Computed values

| compound | system | method | remark | orders of magnitude by which uptake on W(110) is faster than on Si$_3$N$_4$ at 150 °C |
|---|---|---|---|---|
| bare W(110) vs. amorphous Si$_3$N$_4$ (4.3 nm⁻² NH$_2$, 4.3 nm⁻² NH) | initial uptake of bis(cyclopentadienyl)dihydridomolybdenum after the inhibitor aniline (100 Pa; a full layer wherever it stays), precursor gas at 10 Pa | transition-state theory on optB88-vdW//r²SCAN+rVV10 (no better than guessing on published processes) | r2SCAN+rVV10 missed its lab check on sticking probabilities; first steps on ideal surfaces, not a film's selectivity; one patch of a glass that a learned potential made; the slab has a lower form; this approach missed its lab check on selectivity; uptake on W(110) may be too high | 18.5 |